HSE06 run on Na₂InGaSe₄ (I4̄) finished: calculated smallest direct gap = 2.592 eV